Task: estimate the r²SCAN result for Cr7 Ge1 (Pm3̄).
Answer: ΔHf 0.26 eV/atom

Q: What does MS1 give for Ca1 N2 Ti1 (I4̄2d)?
A: The ΔHf is -1.38 eV/atom.